Computed values

Crystal & Symmetry & Case & Method & net spin magnetization integrated over the cell [Bohr magnetons] & max. atomic spin moment ms [Bohr magnetons] \\
\hline
MnZnTi2O6 & R3 & Cd_Zn, on 1 of 4 sublattice sites & r2SCAN+rVV10 & 20 & 4.241 \\